- F on O's site in a stack of amorphous HfO2 between TiN(001) electrodes, 2.0 Å from the outermost atomic plane of the electrode at interface 1, coordinated by 2 Hf and 1 Ti, 8.6×10¹³ cm⁻²: LAK (remark: one site in one model) number of Bader electrons that the electrode gains from the defect 0.48, Bader charge of the F atom -0.82 e